Computed values

## CuPt-ordered InAlP2 (#160)
CHGNet 0.3.0 (machine-learned potential) results
volume: 23 Å³ per atom